r2SCAN gives a neutral O vacancy (next to 2 Ge and 1 Sn) in SnGe2SiO8 [Cmmm] (24-atom cell) a mean radial shift ⟨Δr⟩ of the defect's first neighbours (negative if inward) of -0.174 angstrom and a maximum host-atom displacement Δr_max of 0.684 angstrom.

PBEsol+DMFT gives WIrCo2 [No. 63] a largest local d moment surviving at long times in the paramagnet of 0.291 μB, a maximum short-time (τ = 0) d-shell moment of 1.480 μB and a mass enhancement m*/m of 1.473.

PBEsol gives the (110) surface of KHgTlTe [F-43m] (11.3 Å film) (remark: doubtful: the cells may differ in a second way, such as a distortion that only some of them made, so their differences needn't come from the stated change) an electron affinity (EA) of 2.72 eV.

r2SCAN gives a neutral vacant As site (site 2 of 2) in Ca3YHf2As6 [No. 12] (calculated in a cell of 36 atoms) a mean radial shift ⟨Δr⟩ of the defect's first neighbours (negative if inward) of 0.218 angstrom and a maximum host-atom displacement Δr_max of 0.342 angstrom.

r2SCAN gives neutral antisite Y on the Ir sublattice (next to 3 Y and 6 Zn) in YIrZn [No. 157] (27-atom supercell, elemental reference states) an E_f of 3.32 eV.

HSE06 gives Ni4ZnAl [C2/m] a theoretical band-gap energy of 0.00 eV.

HSE06 predicts that a Lu atom occupying a Hf lattice site in hafnium pyrovanadate (HfV2O7) [No. 205] (1-in-4 replacement) has a net spin magnetization integrated over the cell of 1 μB and a largest atomic spin magnetic moment of 0.073 μB.

optB88-vdW predicts that Ca2MnI6 [R-3] has a total magnetic moment per atom of 0.56 μB/atom.

PBEsol predicts that a Bi atom occupying a Sn lattice site in CaNi4Sn2 [No. 140] (1-in-8 replacement) has a near-Fermi-level density of states (DOS, window half-width ≈ 0.4 eV) of 0.657 states/eV per atom.

HSEsol gives a Mn atom occupying an Ag lattice site in silver orthoarsenate (Ag3AsO4) [No. 218] (1-in-12 replacement) a net spin magnetization integrated over the cell of 5.004 μB and a largest atomic spin magnetic moment of 4.312 μB.

N12 predicts that a neutral vacant Lu site in lutetium trifluoride (LuF3) [No. 221] (calculated in a cell of 32 atoms) has a net spin magnetization integrated over the cell of 3 μB and a largest atomic spin magnetic moment of 0.450 μB.

HSE06 gives a neutral vacant P site (site 3 of 8) in In2Ga5AlP8 [No. 156] (48-atom supercell, elemental reference states) (remark: doubtful: it includes the strain energy of another functional's geometry) an E_f of 2.15 eV.